DFT results

OsWSc (Imma, No. 74) by r2SCAN+rVV10 -> formation energy -0.24 eV atom⁻¹
NiLaGeH (P4/nmm, No. 129) by DFT (r2SCAN) -> formation energy -0.75 eV atom⁻¹